Calculated properties

## hexagonal Zr2BiSb in P63/mmc
r²SCAN+rVV10 results
E_form: -0.65 eV per atom

## VS2 in P63mc
r²SCAN+rVV10 results
solar absorptance of an opaque sample: 57 %
luminous transmittance of a 10 nm thick film: 38 %
energy width ΔE of the hyperbolic window: 0.00 eV
interband ε_2 averaged over 800–2500 nm: 22